Simulation summary

formula; symmetry; case; functional; remark; result
Al1 Cu1; C2/m, monoclinic; aluminum vacancy defect (Vac_Al), Wyckoff multiplicity 2, site symmetry 2/m, β = 125°; RPBE + dilute-defect thermodynamics; the same calculation in r2SCAN missed its lab check on diffusion in compounds; "Arrhenius formation energy at 300 °C at exact stoichiometry 0.81 eV; effective formation energy at 300 °C with 0.2 at.% excess Al 1.07 eV; effective formation energy at 300 °C with 0.2 at.% excess Cu 0.64 eV"
RhSi; Pnma; Si on Rh's site; PBEsol + dilute-defect thermodynamics; not checked against measurements; "Arrhenius formation energy at 300 °C at exact stoichiometry 3.00 eV; effective formation energy at 300 °C with 0.2 at.% excess Rh 6.03 eV; effective formation energy at 300 °C with 0.2 at.% excess Si 0.00 eV"
Al3 Zr4; P6/mmm, hexagonal; aluminum vacancy defect (Vac_Al); PBEsol + dilute-defect thermodynamics; the same calculation in r2SCAN missed its lab check on diffusion in compounds; "Arrhenius formation energy at 300 °C at exact stoichiometry 2.05 eV; effective formation energy at 300 °C with 0.2 at.% excess Al 2.86 eV; effective formation energy at 300 °C with 0.2 at.% excess Zr 1.24 eV"
Al2 Ca1; Fd-3m, cubic; Ca_Al antisite paired with an Al interstitial, most stable of the geometries considered; r2SCAN + dilute-defect thermodynamics; not checked against measurements; "Arrhenius formation energy at 300 °C at exact stoichiometry 4.36 eV; effective formation energy at 300 °C with 0.2 at.% excess Al 5.26 eV; effective formation energy at 300 °C with 0.2 at.% excess Ca 3.02 eV"
Mo3 Si1; Pm-3n, cubic; silicon vacancy defect (Vac_Si); r2SCAN + dilute-defect thermodynamics; this method missed its lab check on diffusion in compounds; "Arrhenius formation energy at 300 °C at exact stoichiometry 3.02 eV; effective formation energy at 300 °C with 0.2 at.% excess Mo 1.58 eV; effective formation energy at 300 °C with 0.2 at.% excess Si 4.47 eV"
Al5 W1; P6322, hexagonal; tungsten-on-aluminum antisite defect (W_Al), lowest such form found on a site of symmetry 3.2 and multiplicity 2; PBEsol + dilute-defect thermodynamics; not checked against measurements; "Arrhenius formation energy at 300 °C at exact stoichiometry 1.53 eV; effective formation energy at 300 °C with 0.2 at.% excess Al 3.01 eV; effective formation energy at 300 °C with 0.2 at.% excess W -0.01 eV"
Al3 Hf1; I4/mmm, tetragonal; hafnium-on-aluminum antisite defect (Hf_Al), D022, mult. 4, site sym. -4m2; r2SCAN + dilute-defect thermodynamics; not checked against measurements; "Arrhenius formation energy at 300 °C at exact stoichiometry 1.41 eV; effective formation energy at 300 °C with 0.2 at.% excess Al 3.73 eV; effective formation energy at 300 °C with 0.2 at.% excess Hf 0.45 eV"
Ru1 Si1; Pm-3m, cubic; ruthenium vacancy defect (Vac_Ru); PBEsol + dilute-defect thermodynamics; the same calculation in r2SCAN missed its lab check on diffusion in compounds; "Arrhenius formation energy at 300 °C at exact stoichiometry 0.84 eV; effective formation energy at 300 °C with 0.2 at.% excess Ru 1.68 eV; effective formation energy at 300 °C with 0.2 at.% excess Si 0.00 eV"